rock-salt EuTe: theory against experiment

### Formation energy
| source | value | notes |
|---|---|---|
| PBE | -1.693 eV/atom | calculated |
| BEEF-vdW | -1.703 eV/atom | calculated |
| r2SCAN+D4 | -1.976 eV/atom | calculated |
| r2SCAN | -1.968 eV/atom | calculated |
| PBEsol | -1.704 eV/atom | calculated |
| r2SCAN0 | -2.118 eV/atom | calculated |
| revPBE+D3 | -1.718 eV/atom | calculated |
| RPBE | -1.668 eV/atom | calculated |
| LDA | -1.73 eV/atom | calculated |
| HSE06 | -1.934 eV/atom | calculated |
| rev-vdW-DF2 | -1.718 eV/atom | calculated |
| optB88-vdW | -1.759 eV/atom | calculated |
| vdW-DF3-opt2 | -1.716 eV/atom | calculated |
| PBE0 | -1.956 eV/atom | calculated |
| expt. | -389.9 kJ/mol, or -2.021 eV/atom | formation enthalpy |

### Bulk modulus
| source | value | notes |
|---|---|---|
| PBE | 33.6 GPa | calculated |
| PBEsol | 38.9 GPa | calculated |
| BEEF-vdW | 28.8 GPa | calculated |
| r2SCAN | 35.2 GPa | calculated |
| HSE06 | 34.5 GPa | calculated |
| B3LYP | 32.1 GPa | calculated |
| HSE06+D3 | 39.9 GPa | calculated |
| PBEsol, Reuss's bound at 300 K, on the crystal relaxed again in that | 37.1 GPa | calculated |
| PBE0 | 34.8 GPa | calculated |
| vdW-DF-cx | 38.6 GPa | calculated |
| LDA | 43.9 GPa | calculated |
| HSEsol | 37.4 GPa | calculated |
| vdW-DF3-opt2 | 38.1 GPa | calculated |
| PET-OMat, Reuss's bound at 300 K, on a structure that the potential relaxed and DFT didn't | 32.3 GPa | calculated |
| expt. | 35.7 GPa | 77.6 K |

### Density
| source | value | notes |
|---|---|---|
| r2SCAN | 6.57 g/cm³ | calculated |
| r2SCAN+D3 | 6.73 g/cm³ | calculated |
| PBE | 6.64 g/cm³ | calculated |
| r2SCAN+rVV10 | 6.74 g/cm³ | calculated |
| expt. | 6.48 g/cm³ | - |
| expt. | 6.45 g/cm³ | rock salt |
| expt. | 6.461 g/cm³ | - |